DFT results

ordered Hf₀.₅Zr₀.₅Ge₀.₅Si₀.₅O₄ (space group I4̄)
functional: MACE-MPA-0 (machine-learned potential)
cell volume per atom: 10 Å3/atom

Ta4HfC5 (space group C2/m)
functional: PET-OMAD-S (machine-learned potential)
K0: 291 GPa